Calculated properties

Q: What does GGA-PBE give for a TiMoC(100) slab in I-4m2 (6.4 Å thick)?
A: The mean NN distance is 2.037 Å, the film thickness (nucleus to nucleus) is 4.552 Å and the shortest nearest-neighbor distance is 1.966 Å.

Task: estimate the RPBE result for a NiFe(001) slab in Cccm (3.7 Å thick).
Answer: average DOS within approximately ±0.2 eV of the Fermi level 1.229 states/eV per atom, spin polarization near the Fermi level -71.92 % and maximum local spin moment 3.078 Bohr magnetons